Simulation summary

Calculations on interstitial molecular O2 in low-density amorphous InGaZnO4 (ρ = 5.24 g/cm³) (site: beside a void, form at q = 0: triplet O2, metal bonds: none on either O) with HSE06 (remark: a learned potential made the glass; not checked against measurements, and a related check on crystals missed; one site in one model) yield an E_CBM - E(0/2-) of 0.10 eV, an E_CBM - E(0/-) of 0.01 eV and an E_CBM - E(-/2-) of 0.18 eV.
With HSE06, we obtain for substitutional N on the O site in amorphous In-Ga-O (In:Ga = 2:1) (nearest neighbors of the original O atom: Ga (1.85 Å), In (2.17 Å), In (2.18 Å), Ga (2.23 Å)) (remark: a learned potential made the glass; not checked against measurements, and a related check on crystals missed; a single hole may be bound too weakly; one site in one model) an E_CBM - E(+/0) of 0.47 eV, an E_CBM - E(0/-) of 0.77 eV, an E(+/0) - E_VBM of 1.85 eV and an E(0/-) - E_VBM of 1.56 eV.
With dielectric-dependent range-separated hybrid r2SCAN, we obtain for N on B's site in free-standing monolayer h-BN (remark: the conduction band edge is a weakly bound state; such values missed their lab check) an E_CBM - E(+/0) of 5.21 eV and an E_CBM - E(0/-) of 0.80 eV.
Calculations on substitutional N on the O site in amorphous In-Zn-O (In:Zn = 5:1) (at an O site with original In–O bond lengths of 2.04, 2.11 and 2.15 Å) with DD-PBE0 (remark: a learned potential made the glass; not checked against measurements, and a related check on crystals missed; a single hole may be bound too weakly; one site in one model) yield an E_CBM - E(+/0) of 1.21 eV, an E_CBM - E(0/-) of 0.51 eV, an E(+/0) - E_VBM of 1.17 eV and an E(0/-) - E_VBM of 1.87 eV.
With HSE06 (relaxed in HSE06), we obtain for amorphous gallium zinc oxide (Ga:Zn = 2:1 in atomic ratio) with interstitial oxygen (at a site where it rests at charge 0 as a peroxide ion, with O bonded to Ga at 1.89 Å, Zn at 2.10 Å, and O bonded to Ga at 1.95 Å, Zn at 2.16 Å, Zn at 2.22 Å) (remark: a learned potential made the glass; not checked against measurements, and a related check on crystals missed; the RPA puts such levels lower in energy; one site in one model; includes a lasting rearrangement of the glass) an E_CBM - E(0/2-) of 1.72 eV.
With r²SCAN, we obtain for an interstitial O2 molecule in amorphous In-Zn oxide (In:Zn = 1:2) (at a site beside a void where it rests at charge 0 as a triplet O2 molecule, with O bonded to no metal, and O bonded to no metal) (remark: a learned potential made the glass; not checked against measurements, and a related check on crystals missed; one site in one model) an E_CBM - E(0/2-) of 0.45 eV, an E_CBM - E(0/-) of 0.39 eV and an E_CBM - E(-/2-) of 0.51 eV.
With r²SCAN, we obtain for oxygen vacancy (V_O) in amorphous indium gallium zinc oxide with In:Ga:Zn = 1:4:1 (number of atoms: 174, sample index: 7) (remark: a learned potential made the glass; not checked against measurements; the RPA puts such levels lower in energy) a trap depth below EC of the (+2/0) level, with the energetically preferred site taken for each charge of -0.15 eV.
With r²SCAN, we obtain for a peroxide defect formed by hole self-trapping (charge state +2) in amorphous In-Ga-Zn-O (In:Ga:Zn = 1:1:2) (within a few angstroms of a valence-band-edge oxygen atom, originally with zinc neighbors at 1.93, 1.97, 1.98 and 2.04 Å) (remark: a learned potential made the glass; not checked against measurements, and a related check on crystals missed; one site in one model; the holes would rather be in the valence band) an E_CBM - E(2+/0) of 1.53 eV and an E(2+/0) - E_VBM of -0.10 eV.